First-principles data

At the PET-OMat-S+D3(BJ) (machine-learned potential) level, a 2D sheet of Sb4SeTe5 (space group C2/m, no. 12) (number of layers: 1) shows an energy of cleavage of 0.39 J m⁻².
At the PBE+D3(BJ) level, a 2D sheet of Hf2P3I3 (space group Pm, no. 6) (number of layers: 1) (remark: doubtful: differences from other cells or methods may come from unequal k-meshes, smearings or other settings) shows an energy of cleavage of 0.52 J m⁻².
At the r²SCAN+D3(BJ) level, a 2D sheet of molybdenum tungsten sulfide (MoW2S6) (space group Cm, no. 8) (number of layers: 1) shows an energy of cleavage of 0.45 J m⁻².
According to r²SCAN+D3(BJ)-ATM, a sheet of 1T-TiSe2 (space group P-3m1) (1 layer) has an energy of cleavage of 0.33 J m⁻².
At the rVV10 level, a 2D sheet of FePTe3 (space group C2/m, no. 12) (2-layer) (remark: doubtful) shows an energy of cleavage of 0.48 J m⁻².
According to rev-vdW-DF2, a 2D sheet of Pd2TeSe3 (space group P2_1, no. 4) (number of layers: 1) has an energy of cleavage of 0.48 J m⁻².
At the PBE+D4 level, a 2D sheet of bismoclite (BiOCl) (number of layers: 1) shows an energy of cleavage of 0.39 J m⁻².
According to rev-vdW-DF2, a 2D sheet of tin tungsten chromium sulfide (Sn2WCrS8) (space group Pmm2, no. 25) (number of layers: 1) has an energy of cleavage of 0.79 J m⁻².
At the r²SCAN+D3(BJ) level, a 2D sheet of hafnium zirconium sulfide (HfZrS4) (space group C2/m, no. 12) (number of layers: 1) shows an energy of cleavage of 0.33 J m⁻².
At the PET-MAD-S 1.6+D3(BJ) (machine-learned potential) level, a 2D sheet of m-GaTe (2-layer) shows an energy of cleavage of 0.28 J m⁻².
At the DFT-LDA level, a 2D sheet of BN (space group P-6m2, no. 187) (3-layer) shows an energy of cleavage of 0.16 J m⁻².
According to DFT-LDA, a 2D sheet of tungsten molybdenum sulfide (WMoS4) (space group Cm, no. 8) (number of layers: 1) has an energy of cleavage of 0.33 J m⁻².
At the PBE+D3(BJ) level, a 2D sheet of Sb2SeTe2 (space group R3m, no. 160) (2-layer) shows an energy of cleavage of 0.51 J m⁻².
According to rev-vdW-DF2, a 2D sheet of C (space group R-3m, no. 166) (2-layer) has an energy of cleavage of 0.38 J m⁻².
At the PBE+D3(BJ) level, a 2D sheet of MoSeTe (space group P6_3mc, no. 186) (4-layer) shows an energy of cleavage of 0.70 J m⁻².
According to MACE-MPA-0+D3(BJ) (machine-learned potential), a 2D sheet of 3R-MoSe2 (2-layer) has an energy of cleavage of 0.51 J m⁻².